formula & space group & theory & remark & result \\
\hline
Pd$_{3}$BaSb$_{2}$ & C2/m & r²SCAN+rVV10 & - & width of the spectral range with hyperbolic behavior 0.00 eV; chroma C* 9; CIELAB L* 72.9; CIELAB red–green component 4; CIELAB b* 9; plasma energy (minimum over polarisation directions) 2.17 eV \\
InPrSr$_{2}$Se$_{5}$ & Cmc2$_{1}$ & hybrid DFT (HSE06) & without spin-orbit coupling & assured HSE06 complexity factor for holes 1.8; assured hole density-of-states effective mass (HSE06) 2.42 m_e; n-type Fermi surface complexity factor N$_{v}$*K* from HSE06 1.1; HSE06 electron effective mass along the lightest direction 0.17 m_e; m$_{e}$* (HSE06, heaviest direction) 0.61 m_e; minimum vertical separation between the two lowest conduction bands near the CBM (HSE06) 0.29 eV \\